{"compound": "Y₂CN₂O₂", "space_group": "P6₃/mmc", "system": "uniaxial ε_[0001] = +2.25%, ε⊥ = 0", "method": "HSE06", "calculated band gap Eg [eV]": 5.1}
{"compound": "AlGa2P3Ge3S3", "space_group": "P31m", "method": "HSE06+D3(BJ)", "calculated band gap Eg [eV]": 1.3}
{"compound": "ZrNbV₂N₄", "space_group": "Pmm2", "method": "LDA", "calculated band gap Eg [eV]": 0.0}
{"compound": "rhombohedral barium titanium oxide", "method": "evGW0@r2SCAN", "calculated band gap Eg [eV]": 4.4, "lab value": "BaTiO3 (phase not stated): band gap 3.41 eV (polycrystal, thermal gap extrapolated to 0 K from high-temperature redox enthalpies, high-temperature equilibrium conductivity)"}
{"compound": "CsLiMnTe₂", "space_group": "I4̄m2", "system": "-1.6% isotropic strain within the (001) plane", "method": "HSEsol", "remark": "not the ground state", "calculated band gap Eg [eV]": 2.0}
{"compound": "RhPdCuAl", "space_group": "F4̄3m", "method": "r²SCAN", "calculated band gap Eg [eV]": 0.0}
{"compound": "indium(II) selenide", "space_group": "C2/m", "system": "-1.5% strain applied along the [001] axis", "method": "Hartree-Fock", "calculated band gap Eg [eV]": 7.1, "lab value": "unstrained InSe (phase not stated): band gap 1.32 eV (0 K)"}
{"compound": "rutile vanadium(IV) oxide", "system": "at 2.5 GPa", "method": "HSE12s", "remark": "doubtful", "calculated band gap Eg [eV]": 1.0, "lab value": "VO2 (monoclinic) at ambient pressure: band gap 0.7 eV (semiconducting phase below 67 C)"}
{"compound": "Ba₂HFI₂", "space_group": "P4̄m2", "system": "uniaxial ε_[110] = +1.6%, ε⊥ = 0", "method": "HSE06", "calculated band gap Eg [eV]": 4.5}
{"compound": "TiRhCu", "space_group": "C2/c", "system": "+4.5% isotropic strain within the (010) plane", "method": "PBEsol", "calculated band gap Eg [eV]": 0.0}
{"compound": "Ga₂Al₂PAs₃", "space_group": "Fmm2", "system": "+1.5% isotropic strain within the (001) plane", "method": "B1WC", "calculated band gap Eg [eV]": 1.9}
{"compound": "Al₂TeSe₄", "space_group": "I4/m", "method": "HSE06", "calculated band gap Eg [eV]": 2.2}
{"compound": "Zr₂TiHfO₈", "space_group": "C222", "method": "GW (G₀W₀@r2SCAN)", "calculated band gap Eg [eV]": 4.9}
{"compound": "TiCrNiAl", "space_group": "F4̄3m", "system": "+2.4% strain applied along the [001] axis", "method": "r²SCAN", "remark": "doubtful: the gap is so narrow that the bands may be crossed or inverted", "calculated band gap Eg [eV]": 0.1}
{"compound": "HfO2", "space_group": "P42/nmc", "system": "+4.5% uniaxial strain along [001], other dimensions held", "method": "PBEsol", "calculated band gap Eg [eV]": 4.6, "lab value": "HfO2 (phase not stated): band gap 6.0 eV (gate oxide)"}
{"compound": "NbAgIn₂", "space_group": "P4/mmm", "method": "HSE06", "calculated band gap Eg [eV]": 0.0}